α-cristobalite SiO2(101) surface with a single-silanol density of 4.9 nm⁻², reaction O-Mn(C5H5)* + H2 → O-MnH* + CpH (co-reactant's ligand exchange; following O-H* + MnCp2 → O-Mn(C5H5)* + CpH; the grafted Mn is bonded to one O and one OH of the surface), 1.63 nm² cell by HSE06-D3(BJ)//r2SCAN+rVV10 (remark: r2SCAN+rVV10 missed its lab check on barriers; a lower path may exist; a second program differs on some of this step's energies; the reference surface isn't in its lowest form; the reference surface relaxed to a lower form) → activation barrier relative to the adsorbed state 1.10 eV, ETS relative to separated reactants 1.02 eV, Ea,rev (from adsorbed products) 0.61 eV, maximum uphill energy along the full pathway through desorption, from any state to any later one 1.20 eV